{"compound": "O_i point defect near the interface of a-Al2O3 on a-SiO2", "system": "5.6 Å into the amorphous SiO2 from interface 1, bonded to 1 O + 1 Si at charge +1, bonded to 2 Si at charge -2, Fermi level at the VBM of amorphous Al2O3, against O2 molecules", "method": "HSE06", "remark": "one site in one model; not checked against measurements", "E_f (q = -2) [eV]": 7.24}
{"compound": "gallium nitride (GaN)", "space_group": "No. 186", "system": "PKA on the N sublattice, wurtzite structure, bonded to 4 Ga, 192-atom cell at 0 K, kicked along [-1 0.57 0.43 0.55], 33° from pointing at a bonded neighbour, on a line that passes 1.1 Å from the Ga atom 1.6 Å ahead", "method": "r2SCAN molecular dynamics", "maximum PKA displacement at a recoil energy of 11.9 eV [Å]": 1.43, "maximum PKA displacement at a recoil energy of 14.3 eV [Å]": 1.82, "maximum PKA displacement at a recoil energy of 15.7 eV [Å]": 2.40, "maximum PKA displacement at a recoil energy of 17.2 eV [Å]": 4.38}
{"compound": "β-Si3N4(0001) with 6.0 NH2 and 6.0 NH per nm²", "system": "reaction N-H* + VO(OiPr)3 → N-VO(OiPr)2* + iPrOH (first ligand exchange), 1.50 nm² cell", "method": "r2SCAN+rVV10", "remark": "this method missed its lab check on barriers", "transition-state energy relative to the adsorbed state [eV]": 1.05, "transition state energy with respect to the isolated reactants [eV]": 0.15, "energy barrier of the reverse surface reaction, from adsorbed products [eV]": 0.71, "effective energy barrier including the desorption step (largest climb from any state to any later state) [eV]": 1.05}
{"compound": "a single Pt adatom on Cu(110) under 3% of biaxial tension", "method": "transition-state theory on PBEsol with r2SCAN+rVV10's prefactor", "remark": "not checked against measurements; the adatom is metastable, as it's lower once it enters or rearranges the surface", "hopping rate per path in the second easiest direction at 25 °C [s⁻¹]": 1.9e-20, "hopping rate per path in the second easiest direction at 100 °C [s⁻¹]": 4.9e-14, "hopping rate per path in the second easiest direction at 250 °C [s⁻¹]": 1e-06, "hopping rate per path in the second easiest direction at 400 °C [s⁻¹]": 0.011}
{"compound": "low-density non-crystalline InGaZnO4 (mass density 4.75 g/cm³)", "system": "O atom (neighbours Ga at 1.82 Å (which has 4 O), Zn at 1.98 Å (4 O), In at 2.15 Å (3 O); 3.28 Å from the defect) at an O vacancy holding one H (charge 0; as H on metal; the missing O was bonded to 1 Ga and 2 Zn; nearest metals Ga at 1.7 Å, Zn at 2.8 Å, Zn at 2.8 Å, In at 3.0 Å and In at 3.6 Å)", "method": "r2SCAN", "remark": "a learned potential made the glass; this form is never the stable one in HSE06", "local s spin magnetization inside the PAW sphere [electrons]": 0.007, "p spin population ρp inside the atom's PAW sphere [electrons]": 0.074}
{"compound": "indium phosphide (InP)", "space_group": "No. 216", "system": "Si_P substitutional defect at a 90° Shockley partial with P core, Burgers vector 1/6⟨112⟩, line along ⟨110⟩, glide plane (111), core structure: glide set, with the double-period reconstruction, one defect per 16.7 Å of line", "method": "HSE06 on r2SCAN geometries", "remark": "not checked against measurements", "ground-state charge of the core-segregated defect with EF at the middle of the band gap [e]": -1, "ground-state charge of the defect in bulk material away from the dislocation, EF at the middle of the band gap [e]": -1, "charge transition level ε(0/-1) in the bulk, relative to the VBM [eV]": 0.14}
{"compound": "the reaction cyclo[C(CH2CH3)(SiI2)CHCHCHCH]* → cyclo[C(CH2CH3)(SiI)CHCHCHCH]* + I* on Co/Si-terminated CoSi2(110)", "method": "harmonic transition-state theory on r2SCAN+rVV10//rev-vdW-DF2", "remark": "the same calculation in rev-vdW-DF2 missed its lab check on barriers", "base-10 logarithm of the forward reaction rate constant in s⁻¹ at 200 °C": 11.1, "base-10 logarithm of the forward reaction rate constant in s⁻¹ at 300 °C": 11.4, "base-10 logarithm of the forward reaction rate constant in s⁻¹ at 400 °C": 11.6, "log10 of the reverse reaction rate per site in s⁻¹ at unit coverages and 300 °C": 8.3}
{"compound": "the reaction RuF5* + AlH3* → AlH3F* + RuF4* on Al/Ru-terminated RuAl(110)", "method": "rev-vdW-DF2", "dTS(Ru-F), breaking bond [Å]": 2.17, "dTS(F-Al), forming bond [Å]": 2.41, "TS imaginary mode frequency with a frozen slab (absolute value) [cm^-1]": 49, "net adsorbate charge at the transition state from Bader analysis [e]": -1.71}
{"compound": "rearranged configuration of clean monoclinic ZrO2(001) after HCl adsorption at 5.6 molecules/nm²", "system": "1.07 nm² cell", "method": "r2SCAN+rVV10", "remark": "a rebuilt layer, which a real surface needn't reach; from a provisional projection", "initial-state average ICOHP of the back bonds to Zr left unbroken, for surface O that gains 1 added H neighbors [eV]": -6.64, "avg. ICOHP (O–Zr back bonds, intact), after modification, surface O bound to 1 added H [eV]": -4.56}
{"compound": "silicon-I", "system": "substitutional sulfur next to substitutional aluminum, in its lowest form at each charge", "method": "HSE06", "lowest eigenvalue of the elastic dipole tensor in charge state +1, with the Fermi level at the VBM (positive for lattice expansion) [eV]": 1.6, "intermediate principal double-force moment of the defect (elastic dipole, positive = expansive), charge +1, Fermi level at the top of the valence band [eV]": 2.5, "largest principal value of the elastic dipole tensor in charge state +1 with the Fermi level at the VBM (positive for lattice expansion) [eV]": 2.5}
{"compound": "corundum (alumina)", "system": "rhodium-on-aluminum substitution, charge +1, spin 1/2, about C1 symmetry, nucleus: O with 3 Al at 1.89 to 2.05 Å and 1 Rh at 1.98 Å, 1.98 Å from the atom with the most spin, mean of 2 alike", "method": "r2SCAN on HSE06 geometries", "remark": "in a test radical the isotropic part was over 25% off the all-electron value", "isotropic ¹⁷O hyperfine constant A_iso [MHz]": -3.03, "anisotropic part b of the ¹⁷O hyperfine interaction (A∥ = a_iso + 2b) [MHz]": -5.06}
{"compound": "HF2⁻-mediated Si–N bond breaking in the SiF3-NHSiH3 cluster model of silicon nitride in water", "system": "4 further explicit waters, etchant at 1 mol/L, associative path", "method": "ωB97M-V/SMD//B3LYP-D4", "remark": "this method missed its lab check; in ωB97M-V/SMD it lies below a neighboring minimum, so is no barrier from that side", "first transition-state free energy with respect to infinitely separated reactants (silicon–fluorine bond formation and hydrogen transfer, 25 °C) [kJ mol⁻¹]": 23.1, "ΔG(separated reactants → TS2) at 25 °C (H transfer) [kJ mol⁻¹]": -6.7, "TS3 free energy referenced to the free reactants (Si-O bond making, 25 °C) [kJ mol⁻¹]": -11.4}
{"compound": "amorphous In-Zn oxide (In:Zn = 2:1)", "system": "Zn atom (bonded to 4 O; 2.93 Å from the defect) at interstitial H (charge -1; as H on metal; nearest metals Zn at 1.6 Å, Zn at 1.8 Å, Zn at 2.9 Å, In at 2.9 Å and In at 3.1 Å)", "method": "r2SCAN", "remark": "such values missed their lab check; a learned potential made the glass; usually not the lowest form at this charge", "C_Q (e²qQ/h) of ⁶⁷Zn [MHz]": -10.2, "EFG asymmetry parameter η": 0.76}
{"compound": "complex of a Ga vacancy and added H near the a-HfO2/a-InGaZnO4 heterointerface", "system": "1.0 Å into the amorphous InGaZnO4 from interface 1", "method": "HISS", "remark": "one site in one model; a metastable level in HSE06; includes a wider rearrangement of the stack; an unsure charge correction; a broken-symmetry spin state; the same calculation in HSE06 missed its lab check", "thermodynamic charge-state transition energy (+4/+3) measured from the valence band top of amorphous InGaZnO4 [eV]": 1.93}
{"compound": "α-cristobalite SiO2(101) with single silanols (one OH per surface Si) at 4.9 per nm²", "system": "reaction O-H* + MnCp2 → O-Mn(C5H5)* + CpH (first ligand exchange), 1.63 nm² cell", "method": "transition-state theory on rev-vdW-DF2//r2SCAN+rVV10", "remark": "r2SCAN+rVV10 missed its lab check on barriers; a spin crossing wasn't calculated", "log k (base 10, s⁻¹) referenced to the adsorbed state, T = 100 °C": -4.3, "log k (base 10, s⁻¹) referenced to the adsorbed state, T = 200 °C": -0.4, "log k (base 10, s⁻¹) referenced to the adsorbed state, T = 300 °C": 2.1, "log k (base 10, s⁻¹) referenced to the adsorbed state, T = 400 °C": 3.8}
{"compound": "amorphous In-Ga-O with In:Ga = 1:5", "system": "O atom (neighbours Ga at 1.87 Å (which has 4 O), Ga at 1.88 Å (5 O), Ga at 1.91 Å (5 O)), defect-free, quenched sample 7, 1 eV broadening, energy scale calibrated to ZnO's measured peak", "method": "r2SCAN with a full core hole", "remark": "such values missed their lab check; a learned potential made the glass", "E_onset (O K-edge, σ = 0.25 Mb) [eV]": 532.81, "O K-edge XAS intensity-weighted average energy (IWAE, 528–548 eV) [eV]": 538.98, "O K-edge XAS peak position (1st of 3 peaks) [eV]": 534.7, "E_peak (O K-edge XAS, 2nd of 3 peaks) [eV]": 541.4, "O K-edge XAS peak energy E_peak (3rd of 3) [eV]": 544.7}